| Crystal | System | Theory | Remark | Harmonic wavenumber (intensity-weighted mean) [cm-1] |
|---|---|---|---|---|
| α-cristobalite SiO<sub>2</sub>(101) slab bearing 4.9 single silanols (≡Si-OH) per square nanometer of surface | band of the symmetric C-H stretch of CH2 bonded to two C (mixed with the C-H stretch of CH bonded to two C and Ir; the higher in wavenumber of 2 such; 2 modes per cell) at the reacting site after the step O-H* + Ir(EtCp)(cod) → O-Ir(cod)* + EtCpH (cod = 1,5-cyclooctadiene), 1.6 nm² cell | PBEsol | such values missed their lab check in r2SCAN+rVV10; another conformer than in r2SCAN+rVV10; the product may have lower forms | 2960 |